DFT results

formula	case	theory	remark	result
(111) surface of silicon with one Br atop every top-layer Si atom	etch step (*Si)2SiBr2 + HBr(g) → (*Si)SiBr3 + *SiH (HBr breaking the Si-Si back bond; once the site has reacted with 1 HBr), A = 1.15 nm² per surface cell	RPBE//r²SCAN+rVV10	not checked against measurements; includes the strain of a crowded layer	adsorption energy before reaction (negative if bound) 0.03 eV
amorphous SiO2 with 4.1 OH per nm²	etch step (*O)2SiF2 + H(g) → (*O)SiF2• + *OH (H• breaking the Si-O back bond, from the O side; once the site has reacted with 1 HF), at a site with one Si that starts bonded to F at 1.57, F at 1.58, O at 1.60 and O at 1.61 Å, whose 1.61 Å bond breaks, 1.45 nm² cell	HSE06-D3(BJ)//r²SCAN+rVV10	not checked against measurements; one patch of a glass that a learned potential made; one site of one small amorphous model; the surface is metastable, as it has a lower form	adsorption energy before reaction (negative if bound) -0.02 eV; reaction energy (from the separated reactants to the product) 0.40 eV